With DFT-PBEsol, we obtain for a (100)-oriented slab of Pd$_4$Au$_5$ (≈8-Å-thick layer, film plane {110} in the underlying cubic frame, outermost Au exchanged for Zn) an average nearest-neighbour interatomic distance of 2.695 Å, a z$_{max}$ − z$_{min}$ of the atomic positions of 6.904 Å and a shortest interatomic distance between a substituted site and the remainder of the film of 2.663 Å.